DFT results

CoIrAl2Cu2 in C2/m by PBEsol → Al-site bond length averaged over the 12 nearest neighbours 2.646 Å
Pd2Al in C2/m by r2SCAN → Al-site bond length averaged over the 12 nearest neighbours 2.761 Å
Pt6Mn5Al in C2/m by PBEsol (remark: not the ground state) → Al-site bond length averaged over the 12 nearest neighbours 2.749 Å
NiAgAl3 in Cm by PBEsol → Al-site bond length averaged over the 12 nearest neighbours 2.806 Å
Al2NiAg3 in C2/m by r2SCAN → Al-site bond length averaged over the 12 nearest neighbours 2.867 Å